Simulation summary

We ran RS-DDH on K2NiF4-type dicalcium silicate and found that its calculated smallest valence-to-conduction band gap at the same k-point is 7.823 eV. When SrV2O6 (strontium metavanadate) (space group No. 12) is calculated with PET-OMat-S (machine-learned potential), the VRH shear modulus G is 23.20 GPa, the isotropic Young's modulus in the Voigt–Reuss–Hill (VRH) scheme is 61.57 GPa, the Hill-averaged Poisson ratio is 0.327, the polycrystalline longitudinal sound velocity is 5.436 km s⁻¹, the aggregate shear-wave velocity VS is 2.755 km s⁻¹ and the Debye temperature from elastic constants is 355.9 K. We ran r²SCAN+D3(BJ) on Hf2TiTe6 (space group No. 164) (+1% biaxial strain in the (0001) plane) and found that its εzz (z normal to the (0001) plane) is -0.629 %. We ran rVV10 on tetradymite-type Bi2Se2Te (-0.75% biaxial strain in the (0001) plane) and found that its lowest optical-branch frequency at the BZ center (negative for an imaginary mode) is 41.09 1/cm. When Hf2N2S (space group No. 164) is calculated with PBEsol (remark: without LO-TO splitting), the highest Γ-point phonon frequency is 627 1/cm. When La2TiTe (space group No. 166) is calculated with PET-OMat-S (machine-learned potential) (remark: not the ground state), the bulk modulus B is 41 GPa. We ran HSE06 on MgCdTe2 (space group No. 160) (-2% uniaxial strain along [0001]) and found that its lattice parameter along the a axis is 4.634 Å, its cell length c is 22.06 Å, its crystal density is 4.759 g cm⁻³, its average nearest-neighbor distance is 2.794 Å, its minimum first-shell coordination distance d_min of Te is 2.775 Å and its longest Te–neighbour distance in the first coordination sphere is 2.832 Å. We ran HSE06 on Sr2NbO4 (space group No. 139) (on the lattice of Ba2NbO4) and found that its calculated bandgap energy is 0.00 eV. When Cd3ZnSe4 (space group Cm) is calculated with LDA, the calculated bandgap energy is 0.50 eV. When Ca2La2Ru (space group No. 123) is calculated with PET-OMAD-S (machine-learned potential), the volume per atom is 34.4 Å³/atom. When Ga4NAs2P (space group No. 156) is calculated with GFN1-xTB (tight binding), the volume per atom is 20.9 Å³/atom. We ran r²SCAN+D3(BJ) on c-zirconium(IV) nitride (space group No. 220) (+0.5% biaxial strain in the (110) plane) and found that its E_strain is 0.685 meV/atom and its average in-plane normal stress (+ tensile, − compressive) is 1.974 GPa. We ran r2SCAN on RbO2Cl (space group No. 63) (+1% biaxial strain in the (001) plane) and found that its lowest optical-branch frequency at the BZ center (negative for an imaginary mode) is 24.91 1/cm, its mean clamped-ion dielectric constant is 2.431 and its static refractive index n(0) averaged over directions is 1.559. We ran rVV10 on Mg3Ge2ZnO6 (space group No. 6) and found that its ⟨dNN⟩ (Ge site, 4-fold coordination) is 2.166 Å. We ran PBEsol on double perovskite Sr2AlTaO6 (space group Fm-3m) and found that its static relative permittivity is 25.8. As measured, it has a static permittivity of 11.78 (cubic, ordered). We ran r2SCAN on Rb2InGaH4 (space group No. 38) and found that its volume per atom is 21.9 Å³/atom.